Cd-substituted polar orthorhombic HfO2 with Cd on 6.25% of cation sites and 3.12% of the O sites vacant to compensate it, at zero stress, single quasirandom Hf30Cd2O62 supercell without domain walls, tensor axes: 1 long axis, 3 along P (P = 0 in fluorite) / DFT-LDA (remark: not checked against measurements) / elastic stiffness constant C11 390 GPa / elastic stiffness constant C22 375 GPa / elastic stiffness constant C33 380 GPa / elastic stiffness constant C23 135 GPa / elastic stiffness constant C13 135 GPa / elastic stiffness constant C12 161 GPa
H_i in a-In-Zn-O (In:Zn = 1:5), site-averaged, Fermi level at the conduction band minimum (n-type limit), ½H2 reference / r2SCAN meta-GGA (remark: a learned potential made the glass; not checked against measurements) / charged-state formation energy (q = +1) -1.02 eV / energy of formation at charge -1, taking only the hydride form for charge -1 1.28 eV